Calculated properties

Al4 As5 In1 [C222<sub>1</sub>]; r2SCAN+rVV10; net spin moment 0.0 μB/atom
Ac2 Bi4 Sb2 Sc3 Th1 [C2/m]; DFT-r2SCAN; net spin moment 0.0 μB/atom